Q: What does r²SCAN ΔSCF on r²SCAN+rVV10 geometries give for an I atom (bonded to Ti; accepting 2 H bonds from O; one of 3 alike) of intact adsorbed TiI4 on amorphous HfO₂ surface with OH at an areal density of 6.7 nm⁻² (0.84 nm⁻² coverage) (remark: not checked against measurements; one small patch, and a learned potential made the glass)?
A: The core-level I 3d5/2 binding-energy shift (relative to I bonded to Ti in gaseous titanium tetraiodide) is -2.59 eV, the initial-state part of the I 3d5/2 shift (relative to I bonded to Ti in gaseous titanium tetraiodide) is -1.67 eV and the final-state (screening) part of the I 3d5/2 shift (relative to I bonded to Ti in gaseous titanium tetraiodide) is -0.92 eV.

Q: What does binary-encounter-Bethe (BEB) theory on G0W0 levels//ωB97X-D3(BJ) give for gaseous Cu(OtBu) (name: (tert-butoxo)copper) (remark: not checked against measurements)?
A: The total ionisation cross section σ_ion for 70 eV electrons is 17.5 Å², the total ionisation cross section σ_ion for 100 eV electrons is 17.6 Å², the total ionisation cross section σ_ion for 200 eV electrons is 15.0 Å², the total ionisation cross section σ_ion for 500 eV electrons is 9.50 Å² and the total ionisation cross section σ_ion for 1000 eV electrons is 5.99 Å².

Q: What does DFT (PBEsol) give for the band of the antisymmetric deformation of CH3 bonded to N (12 modes per cell) at the reacting site after the step O-H* + Hf(NMe2)4 → O-Hf(NMe2)3* + HNMe2 on MgO(111) surface carrying 13.1 bridging OH groups per nm² (0.9 nm² surface cell) (remark: not checked against measurements; the product may have lower forms; rough, from few k-points)?
A: The IR intensity per cell summed over both in-plane directions is 92 km/mol.

Task: estimate the optB88-vdW//rev-vdW-DF2 result for SiI₃N(CH₃)₂* decomposition to N(CH₃)₂* and SiI₃* over the Si-terminated (210) facet of HfSi (lattice parameters ordered b < c < a) (remark: the same calculation in rev-vdW-DF2 missed its lab check; it probably has a faster way to split; only an estimate, as no saddle converged).
Answer: saddle-point energy with respect to the gaseous reactant -2.42 eV

Task: estimate the r2SCAN meta-GGA result for an O atom (bonded to 1 In, 2 Ga and 1 Zn; 2.41 Å from the defect) at an O vacancy holding one H (charge +1; as H on metal; the missing O was bonded to 1 In, 1 Ga and 1 Zn; nearest metals Ga at 2.1 Å, Zn at 2.1 Å, In at 2.7 Å, Ga at 2.7 Å and Zn at 3.1 Å) in amorphous In-Ga-Zn oxide (In:Ga:Zn = 1:4:1) (remark: not checked against measurements; a learned potential made the glass; without the cell's charged background, about 0.2 eV higher per unit of positive charge; with the core hole its sign may differ).
Answer: initial-state O 1s core-level shift (CLS) from the mean O binding energy in the defect-free film 0.24 eV and initial-state oxygen 1s core-electron binding energy minus that of the same atom without the defect 0.28 eV

Q: What does CCSD(T)//ωB97X-D3(BJ) give for gaseous TiCl3(NMe2) (name: trichloro(dimethylamido)titanium) (remark: not checked against measurements; the ion is at best metastable)?
A: The adiabatic ionisation energy is 8.88 eV.

Q: What does r2SCAN meta-GGA give for a Zn atom (neighbours O at 1.84, 1.90 and 1.97 Å; nearest metal Ga at 3.05 Å) in Ga-Zn-O in the amorphous phase (Ga:Zn at. ratio 1:1) (defect-free, melt-quenched sample 3) (remark: not checked against measurements; a learned potential made the glass)?
A: The initial-state Zn 1s core-level shift (CLS) from the mean Zn binding energy in the defect-free film is 0.62 eV.

Task: estimate the HSE06 hybrid DFT result for the (O(N) + N(O)) complex in sinoite (disilicon dinitride oxide) (-1 charge state, S = 1/2, symmetry close to C1) (remark: this charge is never the stable one).
Answer: total net spin on nitrogen atoms 0.21 electrons, total net spin on oxygen atoms 0.13 electrons and total net spin on silicon atoms 0.65 electrons

Q: What does r²SCAN+rVV10 give for a bilayer of MoSSe (S-Mo-Se from the bottom) on MoSSe (Se-Mo-S from the bottom) with its upper layer shifted 1/6 of the cell's long diagonal from AbA AbA stacking (at +4% biaxial strain, sites lettered from the bottom, anions in capitals, AbA BcB is at 1/3) (remark: not checked against measurements)?
A: The stacking energy relative to AbA BcB is 55.13 meV per unit cell, the spacing of the atomic planes bounding the van der Waals gap is 3.411 angstrom and the electrostatic potential step Δφ across the slab (vacuum above minus below) is -12.0 mV.

Q: What does LAK on r²SCAN geometries give for an O atom (bonded to 2 In and 1 Ga at 1.81 to 2.14 Å) in amorphous In-Ga-Zn oxide (In:Ga:Zn = 1:3:6) (defect-free, quenched sample 8) (remark: such values missed their lab check; a learned potential made the glass)?
A: The ¹⁷O quadrupole coupling C_Q (eQV_zz/h) is 3.60 MHz.

Q: What does r2SCAN meta-GGA give for an O atom (neighbours Zn at 1.98 Å (which has 4 O), In at 2.05 Å (4 O), In at 2.07 Å (5 O); 2.35 Å from the defect) at an O vacancy (charge +2; the missing O was bonded to 2 In and 2 Zn; nearest metals In at 2.4 Å, In at 2.5 Å, Zn at 2.6 Å, Zn at 2.6 Å and Zn at 3.4 Å) in amorphous In-Zn oxide (In:Zn = 1:5) (remark: such values missed their lab check; a learned potential made the glass)?
A: The ¹⁷O quadrupole coupling C_Q (eQV_zz/h) is 5.92 MHz and the electric field gradient asymmetry parameter is 0.39.

Task: estimate the rev-vdW-DF2 result for the band of the N-H stretch of weakly hydrogen-bonded NH bonded to Ga and Si (one mode per cell) at the reacting site after the step N-H* + SiMe3(NMe2) → N-SiMe3* + HNMe2 on GaN(10-10) fully covered with Ga–NH₂ and N–H groups (one adsorbate per top-layer Ga or N) (1.0 nm² surface cell) (remark: the product may have lower forms).
Answer: harmonic frequency ω 3303 1/cm

Task: estimate the LDA on PBEsol geometries result for randomly distributed substitutional S on Al sites in nickel monoaluminide [Pm-3m] (concentration 24% on the aluminum sublattice, 11.8 per 100 sites overall) (remark: the lattice partly rebuilt itself on relaxing; not fully relaxed).
Answer: N(E_F) 0.37 states/(eV atom)

Q: What does PBEsol on r²SCAN geometries give for an extra Au atom in amorphous Ta50C25N25 (relaxed from the largest voids, mean over sites) (remark: the same calculation in r2SCAN missed its lab check; a learned potential made the glass; other atoms move most in some hops; an estimate, as the glass settled further at some sites; single hops understate the barrier to diffusion)?
A: The saddle-point solution energy of the lowest-barrier hop vs. bulk Au is 3.29 eV.

Task: estimate the harmonic transition-state theory on r²SCAN+rVV10//rev-vdW-DF2 result for the reaction CH3CH2OH* → CH2CH2OH* + H* on Mo(110) precovered with 1.7 C6H6 per nm² (1.75 nm² cell) (remark: the same calculation in rev-vdW-DF2 missed its lab check on clean surfaces' barriers; any barrier to entering the layer is left out).
Answer: log10(s_r) at 300 °C, with s_r the reactive sticking coefficient without blocking by the layer -2.2

Task: estimate the HSE06 hybrid DFT result for interstitial H near the interface of amorphous Al2O3 on ZnO(11-20) (within amorphous Al₂O₃, 1.8 Å off interface 1, attached to 1 O in charge state q = +1, to 1 Al in charge state q = -1) (remark: one site in one model).
Answer: total spin magnetic moment (q = 0) 1 μB, IAO partial charge on H (charge state 0) 0.01 e and largest atomic Hirshfeld spin population, on H, charge state 0 0.41 μB